First-principles data

Calculations on TiNbAl2 [Pmn2_1] with r2SCAN meta-GGA yield a density of states within about 0.4 eV of the Fermi energy of 0.604 states/eV per atom, a max. Γ phonon freq. (computed cell) of 368.3 1/cm and a mixing energy relative to TiAl and NbAl in the Pnma structure of -8.284 meV/atom.